compound	space group	case	method	remark	result	experimental value
Si$_2$H$_6$ adsorbed on H-terminated Si(110), with one H on each top Si atom	-	coverage 0.80 × 10¹⁴ cm⁻², molecular state	r²SCAN+rVV10	-	shortest nonbonded Si···H distance between adsorbate Si and surface H 3.05 Å; largest Δr(Si–Si) upon adsorption 0.004 Å; largest change in Si-H bond length on adsorption -0.001 Å	-
La,Ce-codoped polar orthorhombic (Pca2_1) HfO$_2$ with La on 6.25% and Ce on 3.12% of the cation sites and compensating vacancies on 1.56% of the O sites	-	σ = 0, single SQS configuration, Hf$_{29}$La$_2$CeO$_{63}$	HSE06	not checked against measurements	mean optical dielectric constant 4.43	-
the reaction SiO* → O* + Si* on Ni-terminated δ-Ni2Si(100) (axes b < a < c)	-	-	RPBE//rev-vdW-DF2	-	forward activation barrier from the adsorbed reactant 0.69 eV; transition-state energy relative to the gas-phase reactant -1.14 eV	-
interstitial H in amorphous In-Ga-Zn oxide (In:Ga:Zn = 3:2:1)	-	mean over 3 sites with 1 Ga + 1 Zn around the hydroxyl's O, Fermi level at the conduction band minimum, against ½H2	HSE06	a learned potential made the glass; not checked against measurements	E$_{form}$, charge state +1 -0.75 eV	-
amorphous In-Ga-Zn oxide (In:Ga:Zn = 3:1:2)	-	In atom (bonded to 5 O at 2.11 to 2.31 Å), defect-free, quenched sample 5	r²SCAN with semicore states	such values missed their lab check, which had only other elements; a learned potential made the glass	¹¹⁵In quadrupolar coupling constant C_Q -174 MHz	-
substitutional tungsten (W_Ga) with additional hydrogen near the a-Al$_2$O$_3$/a-InGa$_3$Zn$_2$O$_8$ heterointerface	-	depth in a-InGa$_3$Zn$_2$O$_8$ = 0.6 Å, relative to interface 1	r2SCAN	one site in one model; includes a wider rearrangement of the stack; the passivant doesn't stay bonded at the defect; an unsure charge correction; not checked against measurements	H dissociation energy to interstitial H 5.5 Å into a-InGa$_3$Zn$_2$O$_8$, E$_F$ at the VBM of a-InGa$_3$Zn$_2$O$_8$ 1.49 eV; E$_b$ (positive if bound) vs. interstitial H 5.5 Å into amorphous InGa$_3$Zn$_2$O$_8$, E$_F$ at the conduction band minimum of amorphous InGa$_3$Zn$_2$O$_8$ 1.49 eV	-
methylated amorphous SiO2 (a model of SiOCH), with 2.8 Si-CH3 and 1.4 OH per nm²	-	reaction O-[C3H9Si]* + Ru(EtCp)(dmpd) → O-Ru(EtCp)* + [C3H9Si]dmpd (Ru(EtCp)(dmpd) = (2,4-dimethylpentadienyl)(ethylcyclopentadienyl)ruthenium) at a full inhibitor layer of (dimethylamino)trimethylsilane (bound by SiMe3(NMe2) + H* → SiC3H9* + C2H7N; 0.7 per nm²), 1.45 nm² cell	r²SCAN+rVV10	not checked against measurements; one patch of a glass that a learned potential made; the slab may have a lower form	TS energy relative to separated reactants 2.53 eV; activation energy E$_a$ referenced to the adsorbed state 3.23 eV; reaction energy from the separated reactants to the adsorbed products 1.19 eV; ΔE, separated reactants → separated products 2.95 eV	-
tantalum carbide	#225	-	RPBE	-	unit cell dimension a 4.496 Å	a = 4.45 Å
amorphous InGaZnO$_4$ quenched at 3 K/ps	-	Ga atom (bonded to 5 O; 3.42 Å from the defect) at an O vacancy (charge +2; the missing O was bonded to 3 In and 1 Zn; nearest metals In at 2.2 Å, In at 2.3 Å, In at 2.6 Å, Zn at 2.7 Å and Ga at 3.1 Å)	HSE06 on r²SCAN geometries	such values missed their lab check; a learned potential made the glass; the sign means little, as η is near 1	⁷¹Ga quadrupole coupling constant (C_Q) 22.6 MHz	-
La-Pd-Pb compound La$_2$Pd$_2$Pb	#127	r²SCAN geometry	HSE06	-	areal ballistic conductance for transport normal to the (001) plane 0.369 ×10¹⁵ S/m²; areal ballistic conductance for transport normal to the (100) plane 0.321 ×10¹⁵ S/m²; areal ballistic conductance for transport normal to the (110) plane 0.324 ×10¹⁵ S/m²; areal ballistic conductance for transport normal to the (101) plane 0.384 ×10¹⁵ S/m²; areal ballistic conductance for transport normal to the (111) plane 0.386 ×10¹⁵ S/m²	-
ordered Hf$_{0.5}$Zr$_{0.5}$O$_2$	#2	Gd$_\text{Zr}$ defect, ordered alloy	DD-RSH-CAM	-	shortest Gd–O bond length, q = +1 2.19 Å; gadolinium displacement from the lattice site in the +1 charge state 0.20 Å; shortest Gd–O bond length, q = -1 2.19 Å; gadolinium displacement from the lattice site in the -1 charge state 0.06 Å	-
Cu(111) (clean surface)	-	Cl atom (in Cl3Hf; bonded to Hf; one of 3 alike) of the adsorbed product of the step HfCl4 → HfCl3* + Cl*, coverage 1.14 × 10¹⁴ cm⁻²	r²SCAN on r²SCAN+rVV10 geometries	the product may have lower forms	initial-state Bader charge of Cl (no core hole) -0.60 e; q$_{Bader}$(Cl) with the core hole (hole charge included) 0.02 e; Bader electrons gained by the adsorbate upon core-hole creation (overestimates the charge transfer) 0.64	-
dipolar dissociation (DD) channel e⁻ + SiCl$_2$BrI → Br⁻ + [SiCl$_2$I]⁺ + e⁻ (gas phase)	-	-	PBE0-D3(BJ)//ωB97X-D3(BJ)	not checked against measurements	thermochemical threshold at 0 K 8.14 eV	-
interstitial H in amorphous In-Ga-Zn oxide (In:Ga:Zn = 1:3:6)	-	charge -1, as a hydroxyl whose O is bonded to Zn at 1.97 Å, Zn at 2.10 Å, Zn at 2.12 Å, with the next O 2.1 Å from H	r2SCAN	a learned potential made the glass; this method's wavenumbers just missed their lab check	harmonic ν(O-H) 3588 cm-1; length of the O–H bond 0.973 Å; Bader net charge on hydrogen 0.61 e	-
In$_2$O$_3$ (bulk)	Ia-3	etch reaction 1/2 In2O3(s) + 3 Hhfac(g) → In(hfac)3(g) + 1.5 H2O(g)	rev-vdW-DF2//r²SCAN+rVV10	only r2SCAN+rVV10 has a lab check's verdict	overall reaction energy per atom removed -0.16 eV	-
beta-Ga2O3	C2/m	P on O's site, charge +2, spin 1/2, on the O site with 3 Ga at a mean 1.91 Å, about C1 symmetry, nucleus: O with 3 Ga at 1.82 to 1.92 Å, 3.07 Å from the atom with the most spin	HSE06	this charge is never the stable one	isotropic ¹⁷O HFCC -13.1 MHz; ¹⁷O dipolar hyperfine coupling T (A∥ = a$_{iso}$ + 2T) -5.10 MHz; ¹⁷O C$_Q$ 6.64 MHz; EFG asymmetry parameter η 0.18; Voronoi spin population of the atom 0.031 electrons; local s-channel spin population (PAW-sphere projection) 0.002 electrons	-
bare Ru(0001)	-	(benzene)(1,3-cyclohexadiene)ruthenium adsorbed on a full inhibitor layer of bis(dimethylamino)dimethylsilane (bound by SiMe2(NMe2)2 → SiC6H17N2* + ½ H2; 1.9 per nm²), 1.57 nm² cell	optB88-vdW//r²SCAN+rVV10	not checked against measurements	adsorption energy for molecular (undissociated) adsorption, negative if favourable -0.90 eV	-
2H-tungsten diselenide	-	Ag$_\text{W}$ defect, at the chemical-potential limit giving the lowest formation energy, Δμ(Ag) = -0.16 eV, Δμ(W) = -1.74 eV (elemental references)	r²SCAN+rVV10 with HSE06 band edges	a lower state may be missing; the defect may not keep this charge in a larger cell; not checked against measurements	defect formation energy ΔH$_D$,q (q = +2, E$_F$ = E$_V$) 3.90 eV	-
amorphous HfO$_2$ surface bearing 6.7 OH groups per nm²	-	reaction O-H* + HfCp(NMe2)3 → O-Hf(C5H5)(NMe2)2* + HNMe2 (HfCp(NMe2)3 = (cyclopentadienyl)tris(dimethylamido)hafnium) at a full inhibitor layer of (dimethylamino)trimethylsilane (bound by SiMe3(NMe2) + H* → SiC3H9* + C2H7N; 2.5 per nm²), less one molecule per cell,, 1.19 nm² surface unit cell	optB88-vdW//r²SCAN+rVV10	not checked against measurements; one patch of a glass that a learned potential made	TS energy relative to separated reactants -0.73 eV; activation energy E$_a$ referenced to the adsorbed state 0.68 eV; ΔE$_{TS}$ = E$_{TS}$(with inhibitor) − E$_{TS}$(without inhibitor), best site on each surface 1.01 eV; reaction energy from the separated reactants to the adsorbed products -0.84 eV; ΔE, separated reactants → separated products -0.94 eV	-
Si$_4$O$_5$N$_2$ glass	-	reaction Si-N + HF → Si-F + H-N of one molecule with one Si-N bond, before reaction, molecule adjacent to a single bond of length 1.62 Å selected for low TS energy, target Si bound to 4 N, departing N bound to 2 Si with a bond angle of 142°	r²SCAN+rVV10	a learned potential made the glass	net charge on the attacked Si by Bader partitioning 3.10 e; QTAIM charge of the leaving N atom -2.21 e; atoms-in-molecules (AIM) net charge of the molecule's fluorine -0.80 e; Bader charge q(H) of the transferred atom 0.72 e	-
pristine TiN (100) facet	-	C atom (bonded to 3 C) of intact adsorbed Pt(MeCp)Me3, coverage 0.86 × 10¹⁴ cm⁻²	PBEsol ΔSCF on r²SCAN+rVV10 geometries	not checked against measurements; partly dissociated, with a bond stretched by over 18%	core-level C 1s binding-energy shift (relative to C bonded to 3 C and Pt in gaseous Pt(MeCp)Me3, after adding the adsorbate-free surface's work function) -2.95 eV	-
substitutional Co on the Se site in freestanding 2H-MoSe$_2$ monolayer	-	-	HSE06	-	lowest-energy charge state for a mid-gap Fermi level 0.00 e; most positive stable charge state 1 e; minimum stable charge state -1 e	-
[La(C$_6$H$_4$O$_2$)(H$_2$O)$_6$]+ (solvent: water)	-	dodecahedral, singlet, ligand bound by 2 phenolic O; ligand, in any protonation state: catecholate	B3LYP-D4/C-PCM with 12 explicit outer waters	-	mean bond length from La to the ligand's phenolic O 2.484 Å; average lanthanum–water bond length 2.687 Å; H-bond count with outer waters (solute as donor) 11; H-bond count with outer waters (solute as acceptor) 8	-
polar o-HfO$_2$ with 6.25% of the cations replaced by Fe and 1.56% of the O sites left vacant as compensation	-	zero stress, one Hf$_{30}$Fe$_2$O$_{63}$ SQS supercell, coherent switching path through the t-phase	HSE06 on r²SCAN+rVV10 geometries	the tetragonal structure is distorted	calculated band-gap energy (at the transition state) 3.85 eV	-